Calculated properties

- TiVO4 (I-4m2), +3.6% axial strain along [001] at fixed cross-section: HSE06 net magnetic moment 0.2 μB per atom